Computed values

The (11-20) surface of Mg2Zn3S2Te3 (space group R3m) (8.4 Å film) was studied in MS-B86bl (remark: doubtful: it includes the strain energy of another functional's geometry), where its surface formation energy equals 0.19 J/m2.
Within AM05, neutral antisite tin on the lead sublattice (site 2 of 2) in lead cadmium tin telluride Pb2CdSnTe4 (space group P4mm, No. 99) (32-atom cell, μi = μi(pure element)) (remark: doubtful: it includes the strain energy of another functional's geometry) is found to have a formation energy E_f of 0.19 eV.
Within DFT-r2SCAN, substitutional phosphorus on the silicon site (site 2 of 2) in ZrNb2Si2C5 (space group P3m1, No. 156) (sublattice concentration 1/8) is found to have a substitution energy of 1.20 eV.
Within v2-sregTM, a neutral Sc-on-Pb antisite in ScPb2BiO6 (space group P21/c) (40-atom cell) is found to have a theoretical largest eigenvalue gap in the neighborhood of the Fermi level of 1.144 eV and a theoretical gap between the highest occupied and lowest unoccupied levels of 0.000 eV.